Computed values

formula & system & functional & remark & result \\
\hline
amorphous indium gallium zinc oxide with an atomic ratio of In:Ga:Zn = 2:1:1 & O atom (bonded to 1 In, 1 Ga and 1 Zn; to 2 In, 1 Ga and 1 Zn without the defect; 3.09 Å from the defect) at interstitial H (charge -1; as H on metal; nearest metals Zn at 1.7 Å, In at 1.9 Å, In at 2.6 Å, Zn at 2.7 Å and In at 3.0 Å) & r2SCAN & such values missed their lab check; a learned potential made the glass; usually not the lowest form at this charge & ¹⁷O QCC (C_Q) 3.77 MHz; η (EFG) 0.87 \\
a-InGaZnO₄ (cooling rate 270 K/ps) & O atom (bonded to 3 In and 1 Zn at 1.98 to 2.33 Å), non-defective cell, melt-quench realization 1 & LAK on r2SCAN geometries & such values missed their lab check; a learned potential made the glass & ¹⁷O QCC (C_Q) 3.43 MHz \\